Calculated properties

α-Al2O3 [R-3c], Hf on Al's site next to interstitial O, charge 0, spin 1/2, about C1 symmetry, nucleus: Al with 6 O at 1.83 to 2.03 Å, 1.91 Å from the atom with the most spin | DD-PBE0 on HSE06 geometries (remark: this charge is never the stable one; the isotropic part lacks core polarization) | isotropic ²⁷Al HFCC: -12.4 MHz | ²⁷Al dipolar hyperfine coupling b (A∥ = a_iso + 2b): 0.85 MHz
w-aluminium nitride, calcium-hafnium pair (Ca_Al–Hf_Al), charge -1, spin 1/2, about C1 symmetry, nucleus: Al with 4 N at 1.80 to 1.91 Å, 5.44 Å from the atom with the most spin | r2SCAN on HSE06 geometries (remark: the isotropic part lacks core polarization) | isotropic ²⁷Al HFCC: 31.7 MHz | ²⁷Al dipolar hyperfine coupling b (A∥ = a_iso + 2b): 1.26 MHz